{"compound": "Nb2WSi3C6", "space_group": "P3m1", "method": "PBEsol", "DOS within ~0.4 eV of E_F [states/eV per atom]": 0.288}
{"compound": "ordered Ta0.25Nb0.75C", "space_group": "P21/m, monoclinic", "system": "at 3 GPa", "method": "r2SCAN+rVV10", "DOS within ~0.4 eV of E_F [states/eV per atom]": 0.340}